DFT results

Within r²SCAN+rVV10, trigonal Ti3Tc2Zn [P-3m1] is found to have a K0 of 185 GPa.
The (100) surface plane of rock-salt MnO was studied in r²SCAN+U, where its adsorption energy for H2O bound to a cationic metal or metalloid centre equals -0.54 eV, its adsorption energy for CO bound to a cationic metal or metalloid centre equals -0.26 eV and its CO adsorption energy minus H2O adsorption energy on a metal/metalloid cation equals 0.28 eV.
Within a search for surface states (r²SCAN), orthorhombic CaZrO3 (remark: may differ on a face or cut of like energy) is found to have a calculated in-gap extent of unoccupied surface states below the bulk CBM of 0.36 eV, a calculated energy by which filled surface states extend into the bandgap of 0.64 eV and a calculated energy range of the band gap covered by surface states of 1.01 eV.
orthorhombic LaFe3Al2 [Cmmm] was studied in r2SCAN, where its mean energy for a set of vacant lattice sites equals 1.79 eV.
The (102) surface plane of tetragonal LaCuSbO [P4/nmm] was studied in r2SCAN, where its surface formation energy equals 0.62 J/m2.
C at an interstitial site in monoclinic Bi2Si2O7 [C2/m] was studied in r²SCAN, against HSE06's band edges, where its donor CTL below the CB minimum equals 1.26 eV and its deepest defect level measured from the nearest band edge equals 1.72 eV.
Within r2SCAN, the (20-1) surface plane of monoclinic Ga4TiO8 [C2/m] is found to have a χ (semilocal DFT) of 5.98 eV and a semilocal IP of 8.98 eV.
Within the study of a defect in HSE06 (in r²SCAN's lattice), Br incorporated on the O sublattice in orthorhombic Lu3TaO7 [C2221] is found to have an EC − ED (HSE06) of 1.45 eV, a defect acceptor charge transition level (CTL) relative to EV from the HSE06 hybrid functional of 3.67 eV and a HSE06 energy separation between the deepest defect level and the nearest band edge of 1.45 eV.